Within PBEsol ΔSCF on r2SCAN+rVV10 geometries, a surface Pd atom (bonded to 9 Pd, and to Ga of the adsorbate; level with the adsorbate-free surface's top heavy atom; one of 3 alike) beside reacted GaEt3 (split into C2H5Ga (on Pd) and 2 × C2H5 (on Pd)) on clean Pd(111) (surface coverage 0.95 nm⁻²) (remark: its lab check passed, but had no case like this; other products may be lower) is found to have a binding energy of the Pd 3d5/2 photoemission line (zero at the Fermi level, calibrated using one measured line) of 335.33 eV and a XPS chemical shift of Pd 3d5/2 from the substrate component of 0.24 eV.
Within HSE06 on r2SCAN geometries, an In atom (bonded to 5 O and 1 H; to 6 O without the defect; 2.04 Å from the defect) at an O vacancy holding one H (charge +1; as H on metal; the missing O was bonded to 4 In; nearest metals In at 2.1 Å, In at 2.2 Å, In at 2.6 Å, In at 2.6 Å and In at 3.7 Å) in a-InGaZnO (In:Ga:Zn = 3:1:1) (remark: such values missed their lab check, which had only other elements; a learned potential made the glass) is found to have a nuclear quadrupole interaction constant C_Q(¹¹⁵In) of 164 MHz.
the aqueous oxidation of the In-As bond of In(OH)2(H2O)-AsH2 (a cluster model of InAs) by H2O2 (1 further explicit water, etchant at 1 mol/L, multistep oxidation) was studied in ωB97M-V/SMD//B3LYP-D4 (remark: this method missed its lab check; the change with temperature is unreliable; probably too high, as this functional overestimates saddles with a long O-O bond; the metal has fewer neighbors than in many solids, so may react far more easily than its film; the metal may hold too few waters; ωB97M-V's barriers on metals are below measured ones), where its Gibbs free energy of activation ΔG‡ at 80 °C for the greatest climb from the reactants or any previously reached minimum equals 126.0 kJ mol⁻¹ and its log10 of the pseudo-first-order Eyring rate constant per bond in s⁻¹ at 80 °C and 1 mol/L etchant equals -5.8.
Within HISS, Mg on Si's site next to Mg on Si's site in 4H-SiC [P63mc] (on the hexagonal site of Si and the quasi-cubic site of Si, net spin 3 μB at charge -1 and 2 μB at charge -2, in a metastable form at charge -2) (remark: the spin is unsure; the pair isn't bound at some charges; such barriers missed their lab check, and real ones can be far lower) is found to have a ΔEb for e⁻ capture (Marcus), initial charge state -1 of 1.69 eV and a Marcus barrier height for hole trapping at the defect with charge -2 of 0.39 eV.
Within RPBE on r2SCAN geometries, Cr diffusion via vacancies in hexagonal zirconium diboride [No. 191] (substitutional on the Zr site, paired with V_Zr) (remark: the same calculation in r2SCAN missed its lab check; may not be converged with the cell's size) is found to have an Ea for diffusion at constant cv of 4.81 eV.
Within HSE06 hybrid DFT, a complex of an interstitial H atom and O replacing As in gallium arsenide (spin magnetic moments of 1 and 0 μB in charge states +1 and 0, respectively, metastable in charge state 0) (remark: one charge is never the lowest (negative U); it has rearranged away from the named sites) is found to have a ΔQ (+1/0) of 10.18 amu^½ Å and a largest single-atom relaxation between charge states +1 and 0 of 0.79 Å.
The band of the Hf-N stretch of N bonded to two C, Hf and Zn (mixed with the skeletal bend at N bonded to two C, Hf and Zn; skeletal bend at Zn bonded to N and three O; one mode per cell) at the reacting site after the step Zn-O-H* + Hf(NMe2)4 → Zn-O-Hf(NMe2)3* + HNMe2 (earlier: ZnMe2 binds at O-H and loses Me as CH4, then H2O replaces the grafted group's Me with OH, releasing CH4) on (101) surface of α-cristobalite SiO₂ with 4.9 Q³ silanols/nm² (cell area 1.6 nm²) was studied in DFT (PBEsol) (remark: not checked against measurements; the product may have lower forms), where its infrared band strength per cell for out-of-plane polarisation equals 0.1 km/mol.
The etch step (*N)2(*NH)GaF → the surface without it + GaF(g) (GaF leaving; once the site has reacted with 1 HF) on bare GaN(10-10) (0.99 nm² cell) was studied in rev-vdW-DF2//r2SCAN+rVV10 (remark: not checked against measurements; it's only for a move to another site), where its energy of reaction to the adsorbed products, before desorption equals 3.26 eV.
the elementary step SiH₄* → SiH₃* + H* on the Si termination of TaSi₂(101̄2) at 6.5 nm⁻² I precoverage (surface cell area 1.53 nm²) was studied in harmonic transition-state theory on optB88-vdW//rev-vdW-DF2 (remark: the same calculation in rev-vdW-DF2 missed its lab check on clean surfaces' barriers; the surface itself rearranges; an adsorbed state may be short-lived; the barrier may be far too high, as the path may not begin at the reactant's lowest pose; the layer rearranges into a higher form than its reference, and a lower one may exist; the search may have missed a lower arrangement of the layer; getting through the layer probably has a higher barrier), where its base-10 logarithm of the forward reaction rate constant in s⁻¹ at 200 °C equals -2.3, its base-10 logarithm of the forward reaction rate constant in s⁻¹ at 300 °C equals -0.2 and its base-10 logarithm of the forward reaction rate constant in s⁻¹ at 400 °C equals 1.3.
Within RPBE//rev-vdW-DF2, the surface reaction CH₃CH(CH₃)OH(ads) → CH₃C(CH₃)OH(ads) + H(ads) on Cp-covered Mo(110) (2.3 Cp nm⁻²) (surface cell area 1.75 nm²) (remark: any barrier to entering the layer is left out) is found to have an apparent activation barrier, referenced to the gas-phase reactant of 1.68 eV.
Within HSE06 hybrid DFT, the Al vacancy in theta-aluminum oxide (Al site type: 4 × O at mean 1.77 Å, spin polarization 2 μB at q = -1 and 1 μB at q = -2, metastable minimum used for q = -1) (remark: such values missed their lab check) is found to have a relaxation energy in charge state -1, from the equilibrium geometry of charge state -2 of 1.13 eV, a mean number of phonons emitted (Huang–Rhys factor) on relaxing in charge state -1 from the charge -2 geometry of 16, a ħω_eff, charge state q = -1, along the -1/-2 configuration coordinate of 60 meV, a relaxation energy in charge state -2, from the equilibrium geometry of charge state -1 of 1.52 eV, a mean number of phonons emitted (Huang–Rhys factor) on relaxing in charge state -2 from the charge -1 geometry of 21 and a ħω_eff, charge state q = -2, along the -1/-2 configuration coordinate of 67 meV.
the reaction SiH3N(CH3)2* → SiH2N(CH3)2* + H* on Si-terminated MnP-type RhSi(011) (axes b < a < c) precovered with 3.8 CH2CHCH2 per nm² (surface cell area 1.58 nm²) was studied in optB88-vdW//rev-vdW-DF2 (remark: the same calculation in rev-vdW-DF2 missed its lab check on clean surfaces' barriers; the layer rearranges into a higher form than its reference, and a lower one may exist; an adsorbed state may be short-lived; it may split as it lands; the layer has a lower arrangement that the search missed), where its Ea from the adsorbed reactant equals 0.02 eV.
Within RPBE//rev-vdW-DF2, SiHI₂* → SiHI* + I* on the Si/Ti-terminated C54-TiSi₂(131) surface (lattice parameters a < b < c) (remark: not checked against measurements) is found to have a reaction energy at infinite separation of the adsorbed species of -0.86 eV.
Within PBEsol on r2SCAN geometries, Ca in solid solution in trigonal tantalum hemicarbide [No. 164] (element-rich limits at μi = μi(pure element) or where a vacancy formation energy reaches zero, other compounds neglected) (remark: the same calculation in r2SCAN missed its lab check) is found to have a Ta-rich equilibrium activation enthalpy of diffusion via V_Ta, with its most stable site as the zero of energy of 8.46 eV and an equilibrium activation energy Q for diffusion via Ta vacancies in the C-rich limit, measured from its lowest-energy site of 7.46 eV.
Within HSE06 ΔSCF on r2SCAN+rVV10 geometries, a Cl atom (in Cl3Hf; bonded to Hf) of reacted HfCl4 (split into Cl3Hf (on Ga and O) and Cl (on Ga)) on bare β-Ga₂O₃ (010) surface (surface coverage 0.73 nm⁻²) (remark: its lab check passed, but had no case like this; the surface is metastable, as it has a lower form; other products may be lower) is found to have a Cl 2p3/2 core ionization energy (relative to the vacuum level of the surface with no adsorbate, calibrated using one experimental peak) of 203.72 eV.
Within PBEsol on HSE06 geometries, Y on Al's site next to a vacancy of Al in wurtzite AlN [P63mc] (charge 0, spin 3/2, about Cs symmetry, nucleus: Al with 4 N at 1.87 to 1.88 Å, 1.88 Å from the atom with the most spin, mean of 2 alike) is found to have a site spin magnetisation (Voronoi-cell integration) of 0.002 electrons.
Within PW6B95-D3(BJ)//ωB97X-D3(BJ), the gas-phase abstraction Rh(MeCp)(chd) + Br → Rh(cyclo[CH2CHCHCHCHCH])(MeCp) + HBr (chd: 1,3-cyclohexadiene) (remark: the same calculation in ωB97M-V missed its lab check on activation energies; the saddle lies below the separated products) is found to have a doublet TS enthalpy relative to isolated reactants (T = 298 K) of -32.4 kJ mol⁻¹.
Within HSE06 hybrid DFT, a complex of an interstitial Cu atom and Lu replacing Hf in monoclinic hafnia [No. 14] (lowest-energy configuration for each charge state) (remark: not checked against measurements) is found to have a lowest principal value of the elastic dipole tensor for q = +2, EF = E_VBM (positive = expansive) of 10.2 eV, an elastic dipole tensor, middle principal component, q = +2, EF at VBM, positive if the defect expands the lattice of 15.1 eV and a P_max(q = +2, EF = E_VBM), largest eigenvalue of the elastic dipole tensor (positive = expansion) of 21.7 eV.
Ru(chd)(CO)3 adsorbed on Ru(10-15) precovered with 1.2 chd per nm² (1.69 nm² cell, chd: 1,3-cyclohexadiene) was studied in r2SCAN+rVV10//rev-vdW-DF2 (remark: the same calculation in rev-vdW-DF2 missed its lab check on clean surfaces; an adsorbed state may be short-lived; it may split as it lands), where its ΔE_ads relative to the clean surface (positive = weaker adsorption) equals 0.58 eV.
A complex of the P vacancy and Mg replacing In in indium phosphide (charge +2, atom: In with 3 P at 2.49 to 2.50 Å, 3.1 Å from the defect) was studied in r2SCAN meta-GGA, where its QTAIM atomic charge of In in the ground state equals 0.76 e and its shift in the QTAIM atomic charge of In from its value in the defect-free crystal equals -0.06 e.
Within optB88-vdW//rev-vdW-DF2, Al(N(CH₃)₂)2Cp adsorbed on Ni₂Al₃(101̄1) with Al termination (remark: the same calculation in rev-vdW-DF2 missed its lab check; an adsorbate's ring lies on the surface, and has nearly left its metal) is found to have a formation energy referenced to the free CpAl(N(CH₃)₂)2 molecule of -3.42 eV and a ΔEf [Al(s), CH₄(g), NH₃(g), H₂(g) reference] of 5.50 eV.
Within LAK on r2SCAN geometries, a Ga atom (bonded to 4 O; 3.70 Å from the defect) at an O vacancy with one H 4.8 Å away (charge -1; as H on metal; the missing O was bonded to 1 In and 2 Zn; the metals nearest to the vacant site are In at 1.4 Å, Zn at 2.0 Å, Zn at 2.5 Å, Zn at 3.1 Å and Zn at 3.3 Å) in a-InGaZnO (In:Ga:Zn = 1:1:2) (remark: such values missed their lab check; a learned potential made the glass; metals trap two of the electrons, and in HSE06 such forms are almost never as stable as charge +1) is found to have a ⁷¹Ga C_Q of 31.5 MHz.
a single W impurity in hydrogenated a-SiC with 42% H (in the 0 charge state, mean over the most stable site of each cell) was studied in HSE06 on r2SCAN geometries (remark: not checked against measurements; the glass is a bond-switching model), where its insertion energy relative to an isolated W atom equals -4.36 eV.
Within harmonic transition-state theory on RPBE//rev-vdW-DF2, the reaction Si2Cl6* → 2 SiCl3* on Si-terminated NbSi2(10-12) precovered with 6.5 CH3 per nm² (1.53 nm² cell) (remark: the surface itself rearranges; the layer rearranges into a higher form than its reference, and a lower one may exist; may include a further rebuilding of the surface; may be too fast, as any rise to the separated fragments isn't counted; further bonds break past the saddle; the reactant is unbound in this method, so this means little) is found to have a base-10 logarithm of the forward reaction rate constant in s⁻¹ at 200 °C of -23.9, a base-10 logarithm of the forward reaction rate constant in s⁻¹ at 300 °C of -17.6 and a base-10 logarithm of the forward reaction rate constant in s⁻¹ at 400 °C of -13.1.
The reaction Cl* + H* → HCl(g) (recombinative desorption) at two bonded surface atoms (C-Cl and C-H) on otherwise H-terminated diamond (110) surface (1.07 nm² surface cell) was studied in r2SCAN+rVV10 (remark: the saddle may be that of another motion), where its net Bader charge of the reacting H atom at the saddle point equals 0.29 e and its net Bader charge of the reacting Cl atom at the saddle point equals -0.29 e.
Within HISS, interstitial O near the a-HfO₂/a-Al₂O₃ interface (4.9 Å past interface 1 into the amorphous Al₂O₃, for q = 0 bound to 2 Al + 1 O, for q = -2 bound to 3 Al, EF at the a-HfO₂ valence-band edge, reference O₂ molecules) (remark: one site in one model; the defect moves or rebonds away from this site; not converged with the cell's size; its depth differs with its charge; not checked against measurements) is found to have a defect formation energy in charge state -1 of 3.95 eV and a defect formation energy in charge state -2 of 6.29 eV.
Within r2SCAN on r2SCAN+rVV10 geometries, an O atom (bonded to C, and to Si of the surface) of intact adsorbed CO2 on pristine Si₀.₅Ge₀.₅(100) with buckled dimers in a p(2×2) arrangement (surface coverage 0.82 nm⁻²) (remark: one random arrangement of the alloy) is found to have a Q_Bader of O (ground state) of -1.32 e, a final-state Bader charge of O, including the core-hole charge of -0.80 e and a Bader electrons gained by the adsorbate upon core-hole creation (overestimates the charge transfer) of 0.46.
Within rev-vdW-DF2, an ordered monolayer of the alcohol C4H10O (R-OH → RO* + ½ H2, R = butyl) on bare (100)-oriented TiN surface (3.2 molecules/nm², 2 per cell) is found to have a gauche defect count of the molecular tails of 0 per cell, an average number of bonds formed with the substrate of 1 per molecule and a mean bond length between adsorbate O and surface Ti of 1.85 Å.
An O atom (of a hydroxyl; neighbours Zn at 1.97 Å (which has 4 O), Zn at 2.07 Å (4 O), In at 2.27 Å (5 O); H at 0.969 Å; 0.97 Å from the defect) at interstitial H (charge +1; as a hydroxyl; nearest metals Zn at 2.4 Å, Zn at 2.5 Å, Zn at 2.7 Å, In at 2.8 Å and Zn at 3.0 Å) in amorphous In-Zn oxide (In:Zn = 1:3) was studied in LAK ΔSCF on r2SCAN geometries (remark: a learned potential made the glass; without the cell's charged background, about 0.2 eV higher per unit of positive charge), where its core-electron binding energy shift ΔCEBE of O 1s from the O mean in the defect-free film equals 2.73 eV.
a free-standing (201) film of 12 cation layers cut from antipolar orthorhombic (Pbca) ZrO2 (indexed on a 10.1 × 5.3 × 5.1 Å cell, bare) was studied in r2SCAN+rVV10 (remark: not checked against measurements; the k-mesh can miss a band edge), where its ionization energy averaged over both surfaces equals 6.11 eV, its mean electron affinity of the two faces equals 2.04 eV and its calculated band gap Eg (counting any surface states) equals 4.07 eV.
Within r2SCAN+rVV10 with HSE06 band edges, Br on Te's site in Mg3CdTe4 [P-43m] (an ordered alloy, in the growth that favours it most, with chemical potentials relative to the elements of -2.05 eV for Br and -1.03 eV for Te) (remark: not checked against measurements) is found to have a defect formation energy ΔHD,q (q = +1, EF = EV) of -0.69 eV and a defect formation energy ΔHD,q (q = -1, EF = EV) of 4.16 eV.
Within r2SCAN meta-GGA, Ga migration by the vacancy mechanism in RuSi [Pm-3m] (on Si's site, paired with a vacancy of Si) is found to have a Q_Bader(Ga), lowest-energy state of 0.66 e, a local magnetic moment on Ga in the most stable configuration of 0 Bohr magnetons, a defect-induced volume change upon relaxation, lowest-energy state of -4.5 Å3, a nearest gallium-ruthenium separation in the lowest-energy state of 2.55 Å and a nearest gallium-silicon separation in the lowest-energy state of 2.89 Å.